{"formula": "a-InGaZnO4", "case": "O atom (bonded to 1 In and 2 Ga; 3.51 Å from the defect) at interstitial H (charge -1; as a hydroxyl; nearest metals Ga at 2.6 Å, Zn at 2.6 Å, Zn at 2.7 Å, In at 3.0 Å and Ga at 3.2 Å)", "xc": "LAK on r2SCAN geometries", "remark": "such values missed their lab check; a learned potential made the glass; it may ionize in a larger cell; metals trap two of the electrons, and in HSE06 such forms are almost never as stable as charge +1; includes a lasting rearrangement of the glass", "nuclear quadrupole coupling constant C_Q of ¹⁷O [MHz]": 4.75}
{"formula": "a-InGaO (In:Ga = 3:1)", "case": "O atom (bonded to 3 In and 1 Ga; 3.98 Å from the defect) at interstitial H (charge -1; as a hydroxyl; nearest metals In at 2.6 Å, In at 2.6 Å, In at 2.7 Å, Ga at 2.8 Å and Ga at 2.9 Å)", "xc": "LAK on r2SCAN geometries", "remark": "such values missed their lab check; a learned potential made the glass; it may ionize in a larger cell; metals trap two of the electrons, and in HSE06 such forms are almost never as stable as charge +1", "nuclear quadrupole coupling constant C_Q of ¹⁷O [MHz]": -2.26}
{"formula": "amorphous In-Ga-Zn-O (In:Ga:Zn = 3:1:1)", "case": "O atom (bonded to 4 In; 2.76 Å from the defect) at interstitial H (charge -1; as a hydroxyl; nearest metals In at 2.5 Å, In at 2.6 Å, In at 2.7 Å, Zn at 2.8 Å and In at 2.8 Å)", "xc": "HSE06 on r2SCAN geometries", "remark": "such values missed their lab check; a learned potential made the glass; metals trap two of the electrons, and in HSE06 such forms are almost never as stable as charge +1; includes a lasting rearrangement of the glass", "nuclear quadrupole coupling constant C_Q of ¹⁷O [MHz]": 2.15}
{"formula": "amorphous In-Ga-Zn oxide (In:Ga:Zn = 1:2:1)", "case": "O atom (bonded to 3 In and 1 Ga at 1.98 to 2.23 Å), defect-free, quenched sample 4", "xc": "DFT (r2SCAN)", "remark": "such values missed their lab check; a learned potential made the glass", "nuclear quadrupole coupling constant C_Q of ¹⁷O [MHz]": 1.69, "quadrupole asymmetry parameter η": 0.40}